Computed values

We ran r²SCAN+rVV10//rev-vdW-DF2 on the reaction Ir(MeCp)(cod)(g) + 9/2 CH3CH(CH3)OH(g) → Ir(s) + 9/2 CH3C(CH3)O(g) + 7 C2H4(g) (cod: 1,5-cyclooctadiene) (remark: this method missed its lab check, putting depositions too far uphill) and found that its electronic reaction energy is 5.58 eV, its reaction free energy with each gas at 1 bar (200 °C) is -0.55 eV, its reaction free energy with each gas at 1 bar (300 °C) is -1.67 eV and its reaction free energy with each gas at 1 bar (400 °C) is -2.79 eV.

When the reaction MoCl4(g) + N2H4(g) → Mo(s) + N2(g) + 4 HCl(g) is calculated with optB88-vdW//rev-vdW-DF2 (remark: this method missed its lab check, putting depositions too far uphill), the electronic reaction energy is 0.46 eV, the reaction free energy with each gas at 1 bar (200 °C) is -1.78 eV, the reaction free energy with each gas at 1 bar (300 °C) is -2.15 eV and the reaction free energy with each gas at 1 bar (400 °C) is -2.52 eV.

When the reaction NbBr5(g) + 7 SiH4(g) → NbSi2(s) + 5 SiH3Br(g) + 13/2 H2(g) is calculated with RPBE//rev-vdW-DF2 (remark: this method missed its lab check, putting depositions too far uphill), the electronic reaction energy is -1.56 eV, the reaction free energy with each gas at 1 bar (200 °C) is -3.63 eV, the reaction free energy with each gas at 1 bar (300 °C) is -4.02 eV and the reaction free energy with each gas at 1 bar (400 °C) is -4.43 eV.

We ran rev-vdW-DF2 on the reaction Ru(tmm)(CO)3(g) + 11 O3(g) → Ru(s) + 7 CO2(g) + 3 H2(g) + 11 O2(g) (tmm: trimethylenemethane) (remark: this method missed its lab check, putting depositions too far uphill) and found that its electronic reaction energy is -37.51 eV, its reaction free energy with each gas at 1 bar (200 °C) is -43.43 eV, its reaction free energy with each gas at 1 bar (300 °C) is -44.61 eV and its reaction free energy with each gas at 1 bar (400 °C) is -45.76 eV.

We ran r²SCAN+rVV10//rev-vdW-DF2 on the reaction RhF6(g) + B2H6(g) → Rh(s) + 2 BF3(g) + 3 H2(g) (remark: this method missed its lab check, putting depositions too far uphill) and found that its electronic reaction energy is -13.74 eV, its reaction free energy with each gas at 1 bar (200 °C) is -15.80 eV, its reaction free energy with each gas at 1 bar (300 °C) is -16.17 eV and its reaction free energy with each gas at 1 bar (400 °C) is -16.54 eV.

We ran RPBE//rev-vdW-DF2 on the overall reaction MoI₄ (g) + 3SiH₃N(CH₃)₂ (g) → MoSi₂ (s) + SiI₄ (g) + 3HN(CH₃)₂ (g) + 3H₂ (g) (remark: this method missed its lab check, putting depositions too far uphill) and found that its electronic reaction energy is -2.40 eV, its reaction free energy with each gas at 1 bar (200 °C) is -3.64 eV, its reaction free energy with each gas at 1 bar (300 °C) is -3.91 eV and its reaction free energy with each gas at 1 bar (400 °C) is -4.19 eV.

We ran optB88-vdW//rev-vdW-DF2 on the reaction Ni(iPr-dad)2(g) + 4 SiH2I2(g) → NiSi2(s) + iPr-dad(g) + 2 SiI4(g) + CH3CHCH2(g) + CH2CCH2(g) + 2 HCN(g) + 6 H2(g) (iPr-dad: 1,4-diisopropyl-1,4-diazabutadiene) (remark: this method missed its lab check, putting depositions too far uphill) and found that its electronic reaction energy is 5.29 eV, its reaction free energy with each gas at 1 bar (200 °C) is -0.97 eV, its reaction free energy with each gas at 1 bar (300 °C) is -2.08 eV and its reaction free energy with each gas at 1 bar (400 °C) is -3.20 eV.

We ran rev-vdW-DF2 on the reaction Co(iPr-amd)2(g) + AlI3(g) → CoAl(s) + 2 CH3CN(g) + 7/2 C2H4(g) + 2 HCN(g) + 3/2 I2(g) + 3 CH4(g) (iPr-amd: N,N'-diisopropylacetamidinate) (remark: this method missed its lab check, putting depositions too far uphill) and found that its electronic reaction energy is 7.74 eV, its reaction free energy with each gas at 1 bar (200 °C) is -0.60 eV, its reaction free energy with each gas at 1 bar (300 °C) is -2.15 eV and its reaction free energy with each gas at 1 bar (400 °C) is -3.67 eV.

When the reaction 3 IrCl(CO)3(g) + 13 SiH2I2(g) → Ir3Si5(s) + 13/2 SiI4(g) + 3/2 SiCl2(g) + 9 CO(g) + 13 H2(g) is calculated with RPBE//rev-vdW-DF2 (remark: this method missed its lab check, putting depositions too far uphill), the electronic reaction energy is 2.00 eV, the reaction free energy with each gas at 1 bar (200 °C) is -5.78 eV, the reaction free energy with each gas at 1 bar (300 °C) is -7.21 eV and the reaction free energy with each gas at 1 bar (400 °C) is -8.65 eV.

When the reaction 1/3 Rh(s) + HI(g) → 1/3 RhI3(s) + 1/2 H2(g) is calculated with optB88-vdW//rev-vdW-DF2 (remark: not checked against measurements), the electronic reaction energy is -0.85 eV, the reaction free energy with each gas at 1 bar (200 °C) is -0.37 eV, the reaction free energy with each gas at 1 bar (300 °C) is -0.28 eV and the reaction free energy with each gas at 1 bar (400 °C) is -0.19 eV.